Computed values

Within PET-OMAD-S (machine-learned potential), C5Mo4Ti4 (Cm, #8) ((010) biaxial strain, ε∥ = +2%, ε⊥ = 0) is found to have a strain energy per atom of 14.24 meV atom⁻¹ and an average of the two in-plane principal stresses (tension taken as positive) of 9.112 GPa.
Mo4AlS8 (F-43m) (at 1.5 GPa) was studied in AM05, where its mean density of states in a window of roughly ±0.4 eV centred on EF equals 0.522 states/eV per atom.
Within revPBE+D3(BJ), BiIn2Sb (P4mm, #99) is found to have a calculated VBM–CBM gap of 0.0 eV.
Ba2LaNbO6 (Fm-3m, #225) (keeping the Ba2YNbO6 lattice) was studied in DFT-PBE, where its mean nearest-neighbour (NN) spacing equals 2.210 Å and its average nearest-neighbor distance at the 6-coordinate La site equals 2.293 Å.